First-principles data

crystal & space group & theory & result \\
\hline
tetragonal MgRh3 & I4/mmm & r²SCAN & interband ε2 (3 eV) 19; interband ε2 (5 eV) 6.2 \\
tetragonal CeScSi & I4/mmm & r²SCAN & mean Bader charge (Ce) 1.19 e; mean Bader charge (Sc) 1.07 e; mean Bader charge (Si) -2.19 e \\
hexagonal V4NiAuC2 & P-6m2 & r²SCAN & interband ε2 (0.5 eV) 70; interband ε2 (0.75 eV) 47; interband ε2 (1 eV) 37; interband ε2 (1.25 eV) 39; interband ε2 (1.5 eV) 37; interband ε2 (2 eV) 34 \\
monoclinic In4GaSn4 & P2/m & r²SCAN & mean Bader charge (In) 0.08 e; mean Bader charge (Ga) -0.04 e; mean Bader charge (Sn) -0.07 e \\